Computed values

formula; case; theory; remark; result
bare Cu(100) surface; O atom (bonded to H and C, and to Cu of the surface) of intact adsorbed EtOH, coverage 0.99 per nm²; RPBE ΔSCF on r2SCAN+rVV10 geometries; -; O 1s binding energy (referenced to the Fermi level, calibrated to one measured line) 532.97 eV
clean (-111) face of HfO2 in the monoclinic phase; "surface O atom (bonded to 2 Hf, and to Ga of the adsorbate; level with the adsorbate-free surface's top heavy atom) beside intact adsorbed GaMe3, coverage 0.76 per nm²"; r2SCAN ΔSCF on r2SCAN+rVV10 geometries; its lab check passed, but had no case like this; "EB(O 1s) (adsorbate-free surface E_vac = 0, calibrated to one experimental line) 534.90 eV; ΔEB(O 1s) relative to the substrate line -0.59 eV; O 1s core-level shift excluding final-state screening, relative to the same line of the substrate -0.77 eV; final-state (screening) contribution to the O 1s binding energy shift from the substrate line 0.18 eV"
Si(100)-(2×1), with one F on each dimer atom; "O atom (in C7H5CoO2; bonded to C) of reacted CoCp(CO)2 (inserted into a surface Si-Si bond), coverage 0.85 per nm²"; PBEsol ΔSCF on r2SCAN+rVV10 geometries; "its lab check passed, but had no case like this; other products may be lower"; EB(O 1s) (adsorbate-free surface E_vac = 0, calibrated to one experimental line) 538.61 eV
Mo(110) slab with a p(2×1) array of O adatoms in threefold-coordinated hollows (½ monolayer); "surface O atom (bonded to 3 Mo, and to Al of the adsorbate; 0.1 Å above the adsorbate-free surface's top heavy atom) beside intact adsorbed AlEt3, coverage 0.89 per nm²"; PBEsol ΔSCF on r2SCAN+rVV10 geometries; "its lab check passed, but had no case like this; at best metastable, as a reacted form is lower"; O 1s binding energy (referenced to the Fermi level, calibrated to one measured line) 531.00 eV
monoclinic ZrO2(-111) hydroxylated to 4.5 bridged OH groups/nm²; "surface O atom (bonded to 2 H and Zr; donating an H bond to Br; 1.0 Å above the adsorbate-free surface's top heavy atom) beside reacted HBr (split into Br (on Zr) and H (on O)), coverage 0.75 per nm²"; PBEsol ΔSCF on r2SCAN+rVV10 geometries; "its lab check passed, but had no case like this; other products may be lower"; "EB(O 1s) (adsorbate-free surface E_vac = 0, calibrated to one experimental line) 538.28 eV; ΔEB(O 1s) relative to the substrate line 3.45 eV"
amorphous SiO2 surface with OH at an areal density of 4.1 nm⁻²; "surface O atom (bonded to Si, and to Al of the adsorbate; 0.4 Å below the adsorbate-free surface's top heavy atom) beside reacted Al(NMe2)3 (turned into C6H20AlN3 (with H2 from the slab, on O)), coverage 0.69 per nm²"; HSE06 ΔSCF on r2SCAN+rVV10 geometries; "its lab check passed, but had no case like this; one small patch, and a learned potential made the glass; the surface is metastable, as it has a lower form; other products may be lower"; "EB(O 1s) (adsorbate-free surface E_vac = 0, calibrated to one experimental line) 537.25 eV; ΔEB(O 1s) relative to the substrate line -0.92 eV"
O-terminated TiN(111) (1 ML of O on the sites of the next N layer, with H on one third of the O atoms); "surface O atom (bonded to 3 Ti, and to Hf of the adsorbate; 0.2 Å above the adsorbate-free surface's top heavy atom) beside intact adsorbed HfI4, coverage 1.08 per nm²"; PBEsol ΔSCF on r2SCAN+rVV10 geometries; "its lab check passed, but had no case like this; an idealized termination"; O 1s binding energy (referenced to the Fermi level, calibrated to one measured line) 531.42 eV
bare GaN(10-10); "O atom (bonded to H and C; donating an H bond to N) of intact adsorbed acetic acid, coverage 1.01 per nm²"; r2SCAN ΔSCF on r2SCAN+rVV10 geometries; "its lab check passed, but had no case like this; at best metastable, as a reacted form is lower"; EB(O 1s) (adsorbate-free surface E_vac = 0, calibrated to one experimental line) 536.44 eV
hydroxylated α-Al2O3(1-102) (4.1 terminal OH/nm², 4.1 bridging OH/nm²); "surface O atom (bonded to H and Al; accepting an H bond from O; level with the surface's top heavy atom; one of 5 alike)"; HSE06 ΔSCF on r2SCAN+rVV10 geometries; -; "O 1s core-electron binding energy (CEBE) relative to vacuum after calibration to a single measured line 536.30 eV; ΔEB(O 1s) relative to the substrate line 0.54 eV"
Si0.5Ge0.5(100)-(2×1), with one H on each dimer atom; "O atom (in C5H3F6O2; bonded to H and C; donating an H bond to O) of reacted hexafluoroacetylacetone (enol) (turned into C5H3F6O2 (with H from the slab, on Si)), coverage 0.82 per nm²"; PBEsol ΔSCF on r2SCAN+rVV10 geometries; "its lab check passed, but had no case like this; one random arrangement of the alloy; other products may be lower"; EB(O 1s) (adsorbate-free surface E_vac = 0, calibrated to one experimental line) 538.08 eV
bare Rh(111); "O atom (in CHO2; bonded to C, and to Rh of the surface) of reacted HCOOH (split into CHO2 (on Rh) and H (on Rh)), coverage 1.01 per nm²"; PBEsol ΔSCF on r2SCAN+rVV10 geometries; other products may be lower; O 1s binding energy (referenced to the Fermi level, calibrated to one measured line) 531.05 eV
gaseous tetrakis(tert-butoxo)hafnium (Hf(OtBu)4); "O atom (bonded to C and Hf; one of 4 alike), isolated molecule"; RPBE ΔSCF on r2SCAN+rVV10 geometries; its lab check passed, but lacked some of these elements; "O 1s core-electron binding energy (CEBE) relative to vacuum after calibration to a single measured line 536.08 eV; EB(O 1s) − EB(O 1s of O bonded to 2 H in gas-phase H2O) -3.82 eV"